Calculated properties

isolated neutral Au–Bi diatomic system, lowest electronic state found, relative to the separated-atom limit; scalar-relativistic Hartree-Fock (remark: not checked against measurements; lacks spin-orbit coupling, which matters here); interaction energy (1.2 Å apart) 177.5 eV; interaction energy (1.3 Å apart) 116.7 eV; interaction energy (1.4 Å apart) 76.42 eV; interaction energy (1.5 Å apart) 49.65 eV; interaction energy (1.6 Å apart) 32.13 eV; interaction energy (1.8 Å apart) 13.06 eV